Calculated properties

[GW (G₀W₀@HSE06)] orthorhombic ordered ZnSe0.4Te0.6 [No. 44], neutral Te antisite on the Se site, 30-atom cell: calculated maximum gap around the Fermi energy = 2.376 eV, calculated E_LUMO − E_HOMO = 2.376 eV
[DFT-LDA] monoclinic ordered Zr0.75Ti0.25Te3 [No. 8]: density of states within about 0.4 eV of the Fermi energy = 0.345 states/eV per atom
[hybrid DFT (HSE06)] hexagonal RuIr3 [No. 194], substitutional Mn on the Ru site, 1 in 6 (remark: doubtful: it includes the strain energy of another functional's geometry): substitution energy E_sub = -1.21 eV
[hybrid DFT (HSE06)] K3B6O10Br [R3m], Na substituting for K, 1 in 6: unit cell dimension a = 10.08 Å, unit cell dimension c = 8.950 Å, average of the 6 shortest interatomic distances from the doping site = 2.747 Å, ΔV/V (per-atom volumes) = -1.218 %
[hybrid DFT (HSE06)] Zr5TaN6 [Pm], As substituting for N (next to 1 Ta and 5 Zr), 1 in 12: density of states within about 0.4 eV of the Fermi energy = 0.269 states/eV per atom
[DFT (r2SCAN)] orthorhombic Zr8Zn2CdInC4 [No. 44]: mass per unit volume = 6.633 g/cm³, average nearest-neighbor distance ⟨dNN⟩ = 2.496 Å, unit cell dimension a = 3.331 Å, b-axis length = 29.58 Å, unit cell dimension c = 5.773 Å, mean In–neighbor distance (12 nearest neighbors) = 3.266 Å
[DFT (PBEsol)] monoclinic ordered Mg0.4Cd0.6Se0.4Te0.6 [No. 8], (010)-oriented surface, 4.5 Å film: calculated smallest valence-to-conduction band gap at the same k-point = 2.331 eV
[PET-MAD-S 1.6 (machine-learned potential)] orthorhombic Zr4Ti4Zn4Ga3Si [No. 23]: transverse elastic wave velocity in the polycrystal = 2.924 km/s, elastic Debye temperature θD = 379.0 K
[DFT (PBEsol)] B2 PdIn, substitutional Mn on the In site, 1 in 16: density of states within about 0.4 eV of the Fermi energy = 0.360 states/eV per atom, degree of spin polarisation around EF = -6.05 %, total spin moment ms of the cell = 4.626 μ_B, max. atomic spin moment ms = 4.136 μ_B
[DFT (PBEsol)] SrAgCrTe3 [P21/m], (001) surface, 9.4 Å film: net magnetization = 0.50 Bohr magnetons per atom
[DFT (r2SCAN)] tetragonal Sc2FeIn [No. 123]: heat of formation = -0.26 eV/atom
[r²SCAN+rVV10] rhombohedral Lu2PbCl2 [No. 166], 2D sheet, 2 layers: cleavage energy Ecl = 0.23 J/m²
[hybrid DFT (HSE06)] hexagonal HfNi3Ge2 [No. 194]: density of states within about 0.4 eV of the Fermi energy = 0.408 states/eV per atom
[DFT (r2SCAN)] tetragonal BaCu2O2 [No. 141], substitutional Y on the Ba site, 1 in 6: substitution energy E_sub = -0.02 eV
[SevenNet-0+D3(BJ) (machine-learned potential)] trigonal Ga3Se2S [No. 156], substitutional Bi on the S site (site 2 of 2), 1 in 6: substitution energy E_sub = 1.78 eV
[SevenNet-0 (machine-learned potential)] cubic MnNiSn [No. 216]: polycrystalline longitudinal sound velocity = 3.854 km/s, transverse elastic wave velocity in the polycrystal = 1.675 km/s, elastic Debye temperature θD = 218.8 K